formula & space group & theory & E_form [eV per atom] \\
\hline
Ti4B2SnPb & P2/m & MS0 & -0.46 \\